Computed values

At the DFT-LDA level, Cs₂CdHgF₆ (No. 225) (remark: doubtful: it includes the strain energy of another functional's geometry) shows an energy of mixing from CsHgF3 and CsCdF3 in the Pm-3m structure of 1.413 meV/atom.